First-principles data

crystal & symmetry & functional & remark & net magnetic moment μ [μ_B/atom] \\
\hline
Mg2ZnO3 & P-3m1, trigonal & DFT-r2SCAN & - & 0.0 \\
CaMgCoSnS4 & Cmc2_1, orthorhombic & DFT-r2SCAN & - & 0.0 \\
Mg4NiMn3O8 & C2/m, monoclinic & r2SCAN+U & - & 0.4 \\
W6Ge & C2/m, monoclinic & DFT-r2SCAN & - & 0.0 \\
Bi2SiS5 & P2_1/c, monoclinic & HSE06+D3 & - & 0.0 \\
Si2CO2 & R3m, rhombohedral & r2SCAN+rVV10 & - & 0.0 \\
Cs2LiAlF6 & Fm-3m, cubic & DFT-r2SCAN & - & 0.0 \\
Hf5Nb3 & Im-3m, cubic & DFT-r2SCAN & - & 0.0 \\
MoReO6 & P4/nmm & r2SCAN+U & - & 0.0 \\
SrNi2C2 & Pbam & DFT-r2SCAN & - & 0.0 \\
VTlH & P-1 & DFT-r2SCAN & - & 0.0 \\
AlMo3N5 & P-31m & DFT-r2SCAN & - & 0.0 \\
LiReO4 & I-43m, cubic & DFT-r2SCAN & - & 0.0 \\
Ni2Pd16B3 & C2/m, monoclinic & DFT-r2SCAN & the magnetic order is undecided & 0.0 \\
YC & Pna2_1, orthorhombic & r2SCAN+rVV10 & - & 0.0 \\
Re3C & P6_3/mmc, hexagonal & DFT-r2SCAN & - & 0.0 \\